| Crystal | Case | Method | Remark | Result |
|---|---|---|---|---|
| the aqueous cleavage of the Si-N bond of SiF3-NHSi(OH)3 (a cluster model of silicon nitride) by water (helped by H3PO4) | 3 further explicit waters, etchant at 1 mol/L, associative path | ωB97M-V/SMD//B3LYP-D4 | this method missed its lab check | relative electronic energy of intermediate 3 (adduct, separated reactants as zero) -125.0 kJ mol⁻¹; electronic energy of the fourth transition state (hydrogen transfer) relative to the isolated reactants -107.0 kJ mol⁻¹; electronic energy of the adduct formed as the fourth intermediate, taking the reactants at infinite separation as zero -106.7 kJ mol⁻¹; electronic energy of the fifth transition state relative to the separated reactants (2 H transfers) -58.4 kJ/mol; ΔE$_{el}$(INT5, adduct) vs. separated reactants -58.5 kJ mol⁻¹; TS6 electronic energy relative to separated reactants (Si-O bond breaking) -59.9 kJ mol⁻¹ |
| O vacancy near the interface of ZrO$_2$/SiO$_2$ on Si(001) | 0.8 Å into amorphous SiO$_2$ from interface 3 (second SiO$_2$/ZrO$_2$ interface), site bonded to 1 Si and 2 Zr | HSE06 | one site in one model; a metastable level; a nearby site is lower; a lower state of another sort isn't counted; this method missed its lab check; includes rebonding | configuration-coordinate difference ΔQ between the +1 and 0 charge states 10.1 amu^½ Å |